DFT results

clean (111) surface of iridium, band of the antisymmetric deformation of CH3 bonded to N (mixed with the umbrella of CH3 bonded to N; the higher in wavenumber of 2 such; 16 modes per cell) at the reacting site after the step Ti(NMe2)4 → Ti(NMe2)3* + NMe2*, cell covering 1.0 square nanometres | r2SCAN+rVV10 (remark: the product may have lower forms) | fraction of the band's vibrational character from the assigned motion: 80 %
hydroxylated α-Al2O3(0001), with 15.3 bridging OH per nm², band of the antisymmetric Mo-F stretch of F bonded to Mo (one mode per cell) at the reacting site after the step O-H* + O-MoF5* → (O)2MoF4* + HF (earlier: MoF6 binds at O-H and loses F as HF), 1.4 nm² cell | r2SCAN+rVV10 (remark: the product may have lower forms; less sure, as it couples to atoms that were held) | fraction of the band's vibrational character from the assigned motion: 51 %
alpha-cristobalite SiO₂ (101) surface carrying 4.9 × 10¹⁴ single silanols/cm², band of the symmetric Si-C stretch of CH3 bonded to Si (mixed with the symmetric Si-O stretch of O bonded to two Si; one mode per cell) at the reacting site before the step O-SiMe3* + Al2Me6 → O-Al2Me5* + SiMe4 (earlier: SiMe3(NMe2) binds at O-H and loses NMe2 as HNMe2), cell covering 1.6 square nanometres | r2SCAN+rVV10 (remark: less sure, as it couples to atoms that were held) | fraction of the band's vibrational character from the assigned motion: 71 %
clean (0001) surface of ruthenium, band of the skeletal bend at N bonded to two C and two Ru (mixed with the rock of CH3 bonded to N; skeletal bend at N bonded to two C, Ru and Ti; the higher in wavenumber of 2 such; 2 modes per cell) at the reacting site after the step Ti(NMe2)4 → Ti(NMe2)3* + NMe2*, cell covering 1.0 square nanometres | r2SCAN+rVV10 (remark: the product may have lower forms) | fraction of the band's vibrational character from the assigned motion: 24 %